Compound  Symmetry  Case  Functional  Remark  Result
Hf2 In1 N1  P6_3/mmc  -  DFT-HSE06  -  calculated band gap Eg 0.0 eV
ordered Ta0.5Nb0.5Ir5  C2/m  -  DFT-HSE06  -  formation enthalpy -0.5 eV atom⁻¹
La1 Mo1 O4  I4_1/a  -  DFT-r2SCAN  doubtful  electron effective mass 2.21 m₀
CaIr2In2  I4/mmm  started as I4/mmm  RPA@r2SCAN  doubtful: it includes the strain energy of another functional's geometry  relative energy vs. the Fmmm polymorph 0.210 meV/atom